Crystal & Space group & System & Theory & Remark & Substitution energy [eV] \\
\hline
Al4 S1 Se3 & P3m1, No. 156 & cadmium dopant on an aluminum site (site 3 of 4), 1 of 16 replaced & PBE+D3 & doubtful: it includes the strain energy of another functional's geometry & 1.38 \\